Computed values

P4/nmm ZrSiS(001) on Fd-3m CoAl2O4(100) by r2SCAN+rVV10 → shortest distance across 2.15 Å, interface dipole -0.65 eV
NbSb on amorphous ZrO2 by DFT-r2SCAN (remark: a learned potential made the glass) → work function of the parted electrode 4.372 eV, unrelaxed work of separation 0.524 J/m²
Hf3Zr deposited on amorphous ZrO2 by DFT-r2SCAN (remark: a learned potential made the glass) → work function of the parted electrode 3.570 eV, unrelaxed work of separation 4.343 J/m²
amorphous Ti0.9Tb0.1O1.95 in contact with 4H-SiC by dielectric-dependent PBE0 (remark: a learned potential made the glass; 4f levels left out) → calculated insulator gap 4.704 eV
junction between β-AlGaO3 and β-AlInxGa1−xO3 (x = 0.5) (substrate: β-Ga2O3(010)) by a dielectric-dependent hybrid+SOC (remark: this method failed a lab check: barrier for holes) → hole barrier from the first layer into the second 0.060 eV
SrZrN2(10-14)/BaZnF4(010) stack by r2SCAN+rVV10 with HSE06 band edges → valence offset (film less substrate) 5.57 eV, conduction offset (film less substrate) -0.45 eV
Fe3Si(110) grown on AlGaAs2(100) [zincblende (110)] by r2SCAN+rVV10 → shortest distance across 2.40 Å, interface dipole 0.63 eV
substitutional N on the Si site at the type-B NiSi2/Si(111) interface, 1.95×10¹⁴/cm² by DFT-HSE06 (remark: another sort of site lies lower; an idealized interface; the same calculation in r2SCAN failed its lab check) → segregation energy (from the interior of Si) -0.13 eV, segregation energy (from the interior of NiSi2) -0.67 eV, partition energy (inside NiSi2 less inside Si) 0.54 eV, shift of the electron barrier (doped less clean) -0.08 eV
ScNiBi(110)/Sb2S3(100) stack by r2SCAN+rVV10 with HSE06 band edges → valence offset (film less substrate) 1.13 eV, conduction offset (film less substrate) -0.45 eV
AlN(000-1) contacted by TaNi2 by r2SCAN with HSE06 band edges (remark: this method failed its lab check) → electron barrier 2.35 eV, hole barrier 3.26 eV
amorphous Nd0.5Zn0.5O0.91N0.23 in contact with ML WSe2 by DFT-r2SCAN (remark: a learned potential made the glass; this method failed its lab check) → insulator density 6.185 g/cm³, insulator's optical permittivity 4.649
N-terminated diamond(111) contacted by YC2 by DFT-r2SCAN → interface energy 3.65 J/m²
Ta4AlC3(0001)/TlInSe2(100) interface by r2SCAN+rVV10 with HSE06 band edges (remark: this method failed a lab check: a barrier's change between two metals on one substrate) → hole barrier 0.68 eV
ScPt3(110) grown on FeCo(110) by r2SCAN+rVV10 → work of separation 4.76 J/m², shortest distance across 2.49 Å, contact potential -0.20 eV
Cmcm InPO4(011) on Pbcn Rh2O3(100) by r2SCAN+rVV10 with HSE06 band edges → valence offset (film less substrate) -1.72 eV, conduction offset (film less substrate) 0.24 eV
Pmmn Cu3Sn(100) on Fm-3m Ba2MgWO6(111) by r2SCAN+rVV10 → shortest distance across 2.05 Å, interface dipole 2.79 eV
Zn(0001) on SiC(110) (zinc blende structure) by r2SCAN+rVV10 (remark: this method failed its lab check) → work of separation 1.75 J/m², work of adhesion (at most twice the metal's surface energy) 1.15 J/m², contact angle 0 degrees
Cmce CoGe2(110) on P63mc ZnO(10-10) by r2SCAN+rVV10 with HSE06 band edges (remark: this method failed a lab check: a barrier's change between two metals on one substrate) → electron barrier 0.12 eV, hole barrier 2.41 eV
amorphous Er0.6Al0.4O1.09N0.27 in contact with GaN by r2SCAN with hybrid band edges (remark: a learned potential made the glass; this method failed a lab check: barrier for electrons; 4f levels left out) → electron barrier 1.287 eV
As substituting for Si at the ZrSi2(010)/Si(001) interface, 1.69×10¹⁴/cm² by DFT-r2SCAN (remark: the contact is strongly strained; an idealized interface; this method failed its lab check) → energy relative to the main interface site (in place of Si, in the third atomic layer of ZrSi2) 0.08 eV, energy relative to the main interface site (in place of Si, in the interior of ZrSi2) -0.20 eV
Au(001) on In2O3(0001) (corundum structure) by r2SCAN+rVV10 (remark: this method failed a lab check: a work of adhesion's change between two substrates) → work of separation 1.12 J/m², work of adhesion (at most twice the metal's surface energy) 1.12 J/m², contact angle 102 degrees
TiSi(101) film on Si(001) substrate, Zr on the Ti site at the interface, 1.69×10¹⁴/cm² by DFT-HSE06 (remark: an idealized interface; the same calculation in r2SCAN failed its lab check) → energy relative to the main interface site (in place of Ti, in the first atomic layer of TiSi) 0.08 eV, energy relative to the main interface site (in place of Ti, in the third atomic layer of TiSi) 0.00 eV, energy relative to the main interface site (in place of Ti, in the interior of TiSi) 0.04 eV
ML ZrS2 contacted by NbSe2 by r2SCAN+rVV10 → unrelaxed work of separation 0.258 J/m², spacing 3.308 Å, work function of the contact 5.758 eV, change of vacuum level on adding the sheet -0.013 eV
MnBi(10-10) grown on K2PtS2(001) by r2SCAN+rVV10 → shortest distance across 3.52 Å, interface dipole 2.28 eV